Eliashberg theory (on r²SCAN's linear response, with PBEsol's spin-orbit correction) run on FeB-type hafnium monoboride finished: Sommerfeld coefficient γ (r2SCAN, SOC-corrected where applicable) = 2.38 mJ/(mol K²), anisotropic Eliashberg Tc (r2SCAN, with any spin-orbit correction) = 0.1 K, EPC constant λ = 0.35, superconducting transition temperature from isotropic Eliashberg theory = 0.1 K, clean-limit London penetration depth (r2SCAN, with any spin-orbit correction) = 48 nm, ξ_clean (r²SCAN, incl. spin-orbit coupling correction, if any) = 4597 nm; vs experimental value: HfB (phase not stated): superconducting temperature = 3.1 K
Eliashberg theory (on r²SCAN's linear response, with PBEsol's spin-orbit correction) run on ScHfN2 in R-3m, rhombohedral finished: Sommerfeld coefficient γ (r2SCAN, SOC-corrected where applicable) = 2.95 mJ/(mol K²), anisotropic Eliashberg Tc (r2SCAN, with any spin-orbit correction) = 1.5 K, EPC constant λ = 0.442, superconducting critical temperature Tc (isotropic Migdal–Eliashberg, r2SCAN, with any spin–orbit coupling correction) = 1.3 K, clean-limit London penetration depth (r2SCAN, with any spin-orbit correction) = 35 nm, ξ_clean (r²SCAN, incl. spin-orbit coupling correction, if any) = 689 nm
r²SCAN with the coupling to phonons run on CaMg4Zn2 in P4_2/mnm, tetragonal finished: Sommerfeld coefficient γ (r2SCAN, SOC-corrected where applicable) = 12.52 mJ/(mol K²)
r²SCAN with the coupling to phonons run on NaZnGa in Imm2, orthorhombic finished: Sommerfeld coefficient γ (r2SCAN, SOC-corrected where applicable) = 2.56 mJ/(mol K²)
Eliashberg theory (on r²SCAN's linear response, with PBEsol's spin-orbit correction) run on tungsten diarsenide in C2/m, monoclinic finished: Sommerfeld coefficient γ (r2SCAN, SOC-corrected where applicable) = 3.54 mJ/(mol K²), anisotropic Eliashberg Tc (r2SCAN, with any spin-orbit correction) = 1.7 K, EPC constant λ = 0.53, superconducting transition temperature from isotropic Eliashberg theory = 1.5 K, spread of the SC gap Δ(k) over the FS (r2SCAN, incl. any SOC correction) = 60 %, clean-limit London penetration depth (r2SCAN, with any spin-orbit correction) = 88 nm
Eliashberg theory (on r²SCAN's linear response, with PBEsol's spin-orbit correction) run on HfTi2N3 in Immm, orthorhombic finished: Sommerfeld coefficient γ (r2SCAN, SOC-corrected where applicable) = 10.14 mJ/(mol K²), anisotropic Eliashberg Tc (r2SCAN, with any spin-orbit correction) = 11.5 K, EPC constant λ = 0.81, superconducting transition temperature from isotropic Eliashberg theory = 11.1 K, spread of the SC gap Δ(k) over the FS (r2SCAN, incl. any SOC correction) = 44 %, clean-limit London penetration depth (r2SCAN, with any spin-orbit correction) = 38 nm
Eliashberg theory (on r²SCAN's linear response, with PBEsol's spin-orbit correction) run on TaWMo in Fmm2, orthorhombic finished: Sommerfeld coefficient γ (r2SCAN, SOC-corrected where applicable) = 4.00 mJ/(mol K²), anisotropic Eliashberg Tc (r2SCAN, with any spin-orbit correction) = 0.0 K, r2SCAN electron-phonon coupling constant λ including any spin-orbit correction = 0.24, superconducting critical temperature Tc (isotropic Migdal–Eliashberg, r2SCAN, with any spin–orbit coupling correction) = 0.0 K, λ⟨ω²⟩ = 103 meV², r2SCAN logarithmically averaged phonon energy ħω_log, with the spin-orbit coupling correction if any = 17.9 meV
Eliashberg theory (on r²SCAN's linear response, with PBEsol's spin-orbit correction) run on BaSn3 in P6_3/mmc, hexagonal finished: Sommerfeld coefficient γ (r2SCAN, SOC-corrected where applicable) = 5.86 mJ/(mol K²), anisotropic Eliashberg Tc (r2SCAN, with any spin-orbit correction) = 2.4 K, EPC constant λ = 0.73, superconducting transition temperature from isotropic Eliashberg theory = 2.3 K, spread of the SC gap Δ(k) over the FS (r2SCAN, incl. any SOC correction) = 52 %, clean-limit London penetration depth (r2SCAN, with any spin-orbit correction) = 53 nm
Eliashberg theory (on r²SCAN's linear response, with PBEsol's spin-orbit correction) run on Ba3Ag4Au4 in Immm finished: Sommerfeld coefficient γ (r2SCAN, SOC-corrected where applicable) = 10.25 mJ/(mol K²), anisotropic Eliashberg Tc (r2SCAN, with any spin-orbit correction) = 0.0 K, EPC constant λ = 0.28, superconducting transition temperature from isotropic Eliashberg theory = 0.0 K, electron–phonon coupling constant times mean square phonon energy (r2SCAN, including any spin–orbit correction) = 20 meV², r2SCAN logarithmically averaged phonon energy ħω_log, with the spin-orbit coupling correction if any = 6.6 meV
Eliashberg theory (on r²SCAN's linear response, with PBEsol's spin-orbit correction) run on La2NiGaSn5 in Amm2, orthorhombic finished: Sommerfeld coefficient γ (r2SCAN, SOC-corrected where applicable) = 12.42 mJ/(mol K²), anisotropic Eliashberg Tc (r2SCAN, with any spin-orbit correction) = 0.8 K, EPC constant λ = 0.47, superconducting transition temperature from isotropic Eliashberg theory = 0.6 K, λL (clean limit) = 67 nm, ξ_clean (r²SCAN, incl. spin-orbit coupling correction, if any) = 959 nm
r²SCAN with the coupling to phonons run on Zr2Zn2In in Cmmm finished: Sommerfeld coefficient γ (r2SCAN, SOC-corrected where applicable) = 7.12 mJ/(mol K²)
r²SCAN with the coupling to phonons run on Zr2GeN in P6_3/mmc, hexagonal finished: Sommerfeld coefficient γ (r2SCAN, SOC-corrected where applicable) = 5.93 mJ/(mol K²)
r²SCAN with the coupling to phonons run on In3Se4 in R-3m, rhombohedral finished: Sommerfeld coefficient γ (r2SCAN, SOC-corrected where applicable) = 3.93 mJ/(mol K²)
Eliashberg theory (on r²SCAN's linear response, with PBEsol's spin-orbit correction) run on TaNbB in Cmcm, orthorhombic finished: Sommerfeld coefficient γ (r2SCAN, SOC-corrected where applicable) = 4.75 mJ/(mol K²), anisotropic Eliashberg Tc (r2SCAN, with any spin-orbit correction) = 0.0 K, EPC constant λ = 0.33, superconducting critical temperature Tc (isotropic Migdal–Eliashberg, r2SCAN, with any spin–orbit coupling correction) = 0.0 K, electron–phonon coupling constant times mean square phonon energy (r2SCAN, including any spin–orbit correction) = 333 meV², r2SCAN logarithmically averaged phonon energy ħω_log, with the spin-orbit coupling correction if any = 22.7 meV
r²SCAN with the coupling to phonons run on SrPd in Cmcm, orthorhombic finished: Sommerfeld coefficient γ (r2SCAN, SOC-corrected where applicable) = 1.36 mJ/(mol K²)
Eliashberg theory (on r²SCAN's linear response, with PBEsol's spin-orbit correction) run on TaMoTe4 in Pmn2_1, orthorhombic finished: Sommerfeld coefficient γ (r2SCAN, SOC-corrected where applicable) = 7.67 mJ/(mol K²), anisotropic Eliashberg Tc (r2SCAN, with any spin-orbit correction) = 0.1 K, EPC constant λ = 0.37, superconducting transition temperature from isotropic Eliashberg theory = 0.0 K, electron–phonon coupling constant times mean square phonon energy (r2SCAN, including any spin–orbit correction) = 78 meV², r2SCAN logarithmically averaged phonon energy ħω_log, with the spin-orbit coupling correction if any = 10.5 meV
r²SCAN with the coupling to phonons run on YPd5As in P4/mmm finished: Sommerfeld coefficient γ (r2SCAN, SOC-corrected where applicable) = 5.75 mJ/(mol K²)
r²SCAN with the coupling to phonons run on Ni3Sn-type lanthanum trialuminide finished: Sommerfeld coefficient γ (r2SCAN, SOC-corrected where applicable) = 4.29 mJ/(mol K²)
r²SCAN with the coupling to phonons run on Zr2Cu2Zn15 in R-3m, rhombohedral finished: Sommerfeld coefficient γ (r2SCAN, SOC-corrected where applicable) = 16.24 mJ/(mol K²)
r²SCAN with the coupling to phonons run on La4Zn2O in I4/mmm, tetragonal finished: Sommerfeld coefficient γ (r2SCAN, SOC-corrected where applicable) = 8.71 mJ/(mol K²)
r²SCAN with the coupling to phonons run on YB in R-3m, rhombohedral finished: Sommerfeld coefficient γ (r2SCAN, SOC-corrected where applicable) = 7.35 mJ/(mol K²)
r²SCAN with the coupling to phonons run on Zr4AlGe in I422, tetragonal finished: Sommerfeld coefficient γ (r2SCAN, SOC-corrected where applicable) = 15.09 mJ/(mol K²)
r²SCAN with the coupling to phonons run on LiSc3Ru2 in P-3m1, trigonal, spin-orbit: if heavy finished: Sommerfeld coefficient γ (r2SCAN, SOC-corrected where applicable) = 8.30 mJ/(mol K²)
Eliashberg theory (on r²SCAN's linear response, with PBEsol's spin-orbit correction) run on Tl5Pb4 in I4/mmm, tetragonal finished: Sommerfeld coefficient γ (r2SCAN, SOC-corrected where applicable) = 27.16 mJ/(mol K²), anisotropic Eliashberg Tc (r2SCAN, with any spin-orbit correction) = 5.7 K, EPC constant λ = 1.66, superconducting critical temperature Tc (isotropic Migdal–Eliashberg, r2SCAN, with any spin–orbit coupling correction) = 5.6 K, spread of the SC gap Δ(k) over the FS (r2SCAN, incl. any SOC correction) = 19 %, clean-limit London penetration depth (r2SCAN, with any spin-orbit correction) = 64 nm